rev-vdW-DF2 run on α-cristobalite SiO₂(101) slab bearing 4.9 single silanols (≡Si-OH) per square nanometer of surface, band of the antisymmetric C-H stretch of CH3 bonded to Si (2 modes per cell) at the reacting site after the step O-H* + SiMe2(NMe2)2 → O-SiMe(NMe2)2* + CH4, 1.6 nm² cell (remark: the product may have lower forms) finished: average length of the stretching bonds = 1.103 Å
r²SCAN+rVV10 run on Si(110) with adsorbed H covering the rest of the surface, band of the Ge-Cl stretch of Cl bonded to Ge (mixed with the motion of the slab's own bonds; one mode per cell) at the reacting site after the step SiH2Cl2(g) → SiH2Cl* + Cl* (at two bonded surface atoms (bare Ge and bare Ge)), 1.3 nm² cell (remark: the product may have lower forms) finished: average length of the stretching bonds = 2.208 Å, Cartesian interatomic force constant along the bond = 10.4 eV/Å²